With PBEsol, we obtain for Ta(110) with Mn in a quarter of its top layer (remark: the clean slab's structure differs between functionals; the added element's arrangement is assumed) a d-band centre of top-layer Mn relative to the Fermi level of -0.12 eV and a d-band centre of top-layer Ta relative to the Fermi level of 1.07 eV.